crystal  space group  case  functional  remark  E_f [eV/atom]  observed
monoclinic MnIrO4  No. 12  -  rVV10  -  -1.22  -
hexagonal USb  No. 194  starting from the wurtzite structure  rVV10  -  0.09  USb (Fm-3m): formation enthalpy -138.5 kJ/mol (298.15 K, direct reaction calorimetry)
orthorhombic MgCo2AsP  No. 42  Fmm2-ordered  PET-OMat-S (machine-learned potential)  -  -0.43  -
triclinic C12H10CuN12  No. 2  -  r²SCAN  doubtful: it includes the strain energy of another functional's geometry  0.04  -
W3CrB4  Imm2  -  MACE-MPA-0 (machine-learned potential)  -  -0.42  -
K2NiF4-type Sr2SnO4  No. 139  -  RPA@r2SCAN  -  -2.69  -
tetragonal TaTcIrIn  No. 131  -  PET-OMAD-S (machine-learned potential)  -  -0.18  -
monoclinic Hf3SSe3Te2  No. 8  -  r2SCAN+rVV10  doubtful: it includes the strain energy of another functional's geometry  -1.41  -
LuZnF5  C2/c  -  SOGGA  doubtful: it includes the strain energy of another functional's geometry  -3.21  -
hexagonal CaAgGe  No. 194  -  r²SCAN  -  -0.45  -
Cs2KVCl6  Fm-3m  -  LDA  doubtful: it includes the strain energy of another functional's geometry  -1.90  -
monoclinic TiWO5  No. 15  -  PBEsol  -  -2.51  -
tetragonal Ba4ZnO5  No. 79  -  r²SCAN  -  -2.44  -
tetragonal PdCu2Al  No. 123  -  MACE-MPA-0 (machine-learned potential)  -  -0.41  -
tetragonal ZrTaNi2Si4  No. 99  -  PET-OMat-S (machine-learned potential)  -  -0.59  -
cubic PbPo  No. 216  -  PBEsol+SOC  -  0.07  -
monoclinic Ga4SbAs3  No. 8  -  LDA  -  -0.24  -
orthorhombic Ag2SnSe3  No. 36  -  r²SCAN  doubtful: it includes the strain energy of another functional's geometry  -0.27  -
rhombohedral GaBiS  No. 166  -  r2SCAN+rVV10  -  -0.31  -
monoclinic LaAuO2  No. 13  -  HSE06  -  -2.25  -
hexagonal CeCo2Al3  No. 191  -  LDA  -  -0.45  -
trigonal Ga2TeSe  No. 156  -  BEEF-vdW  -  -0.47  -
monoclinic In2GaPAs2  No. 6  -  r²SCAN  -  -0.38  -
tetragonal LiSr4TaNb2O12  No. 139  -  HSE06  -  -2.99  -
tetragonal HfWAg  No. 129  -  PET-OMAD-S (machine-learned potential)  -  -0.06  -
Nb4MgC2As  P-6m2  -  RPA@r2SCAN  -  -0.55  -
Ca2Pt2In  Immm  -  r2SCAN+SOC  -  -0.94  -
trigonal TlCdCrBr6  No. 149  -  PBEsol  -  -0.92  -
monoclinic PbAg2GeS3Se  No. 4  -  r²SCAN  -  -0.39  -
tetragonal MgAu2SiSe4  No. 121  -  LDA  -  -0.34  -
Y2Pd5Si2  P4/mmm  -  r²SCAN  -  -0.99  -
cubic BaSrHf2O6  No. 225  -  PBEsol  -  -3.46  -